[MS1] indium aluminum arsenide (In2AlAs3) (No. 164): E_f = -0.10 eV/atom
[PBEsol] rock-salt zirconium monophosphide: E_f = -1.44 eV/atom
[rev-vdW-DF2] InGa5BSb7 (No. 160) (remark: doubtful: it includes the strain energy of another functional's geometry): E_f = 0.05 eV/atom
[PET-MAD-S 1.6 (machine-learned potential)] Zr-Au-Cu compound ZrAuCu2 (No. 25) (remark: doubtful: it relaxed to a cell whose proportions differ from the given one's by over 8%): E_f = -0.18 eV/atom
[r2SCAN] InGa3P2Sb2 (Pm): E_f = -0.25 eV/atom
[MS-PBEl] Y-Cu-Ga compound Y2CuGa (No. 225): E_f = -0.46 eV/atom
[r2SCAN+rVV10] Ta-Ag-Al compound TaAgAl (No. 74): E_f = -0.01 eV/atom
[mBEEF] BaSrInRh3O8 (No. 160): E_f = -1.72 eV/atom